1. hydrogen-free a-SiOC containing 9 at.% carbon (Si42C10O64 cell), reaction Si-C + HBr → Si-Br + H-C of one molecule with one Si-C bond, at one 1.97 Å bond picked for a low transition state, with the attacked Si bonded to 2 O and 2 C, and the leaving C to 4 Si at angles of 84°, 104° and 129° to the bond: PBE0-D3(BJ) on r2SCAN+rVV10 geometries (remark: barely checked against measurements; the glass is a bond-switching model; probably about 0.2 eV too low, to judge by coupled cluster on molecules) transition-state energy (relative to the free gas and the empty glass) 1.12 eV, activation barrier (from the molecule's lowest state beside the bond) 1.39 eV